DFT results

formula  space group  case  theory  result
Ti3TaMn4  C2/m  -  HISS  density of states N(E) averaged over approximately EF ± 0.4 eV 0.872 states/eV per atom
CaY₂Au₂AgIn₃  Ima2  -  r²SCAN+rVV10+SOC  density of states N(E) averaged over approximately EF ± 0.4 eV 0.419 states/eV per atom
CdSn₂S₃  I4/mmm  ordered, space group I4/mmm  r2SCAN  density of states N(E) averaged over approximately EF ± 0.4 eV 0.061 states/eV per atom
TiNbMo₂S₈  P6̄m2  at the lattice parameters of ZrNbMo₂S₈  rev-vdW-DF2  density of states N(E) averaged over approximately EF ± 0.4 eV 0.351 states/eV per atom
Zn3STe2  I212121  -  PBEsol  density of states N(E) averaged over approximately EF ± 0.4 eV 0.052 states/eV per atom; total energy with respect to the C222-ordered phase 7.061 meV/atom
V₆Cr₂Mo₃In  Immm  pressure: 12 GPa  HSE06  density of states N(E) averaged over approximately EF ± 0.4 eV 0.529 states/eV per atom
V₁₁Mo  Immm  +1.5% [010] uniaxial strain, lateral dimensions fixed  PBEsol  density of states N(E) averaged over approximately EF ± 0.4 eV 1.530 states/eV per atom; energy difference ΔE with respect to the unstrained lattice 2.897 meV/atom; uniaxial stress (tension positive) 4.480 GPa
CoNi₂Ag₃Al₆  Pm  -  r²SCAN+rVV10  density of states N(E) averaged over approximately EF ± 0.4 eV 0.265 states/eV per atom; spin polarisation near the Fermi level -7.13 %; max. atomic spin moment ms 0.857 μ_B